Computed values

B3LYP-D4/C-PCM predicts that the initial intermediate in the rupture of the Si-N bond of Si(NH2)3-NH2, a molecular model of silicon nitride, by the HF2⁻ anion in water (2 further explicit waters, etchant at 1 mol/L, associative path; at this point: adduct) has a d(Si–N) for the bond to the leaving group of 1.767 angstrom, a Si–F bond distance (new bond) of 1.729 angstrom and a ∠(new ligand–central atom–leaving group) of 92 degrees.
B3LYP-D4/C-PCM gives the first transition state (TS1) for breaking the Si-N bond of the Si3N4 model cluster Si(NHSiH3)F2-NHSiH3 with H2F3⁻(aq) (3 further explicit waters, etchant at 1 mol/L, associative path; at this point: Si-F forms and H transfer) a d(Si–N) for the bond to the leaving group of 1.705 angstrom, an imaginary frequency magnitude of 87 cm^-1, a d(Si–F) of the forming bond of 2.783 angstrom and a bond angle between the attacking and departing groups of 79 degrees.